{"compound": "In2AlNSb2", "space_group": "I-4m2, tetragonal", "method": "r2SCAN+SOC", "heat of formation [eV atom⁻¹]": 0.06}
{"compound": "AsNbO4", "space_group": "I41/a, tetragonal", "method": "PBEsol", "average volume per atom [Å3/atom]": 11.0}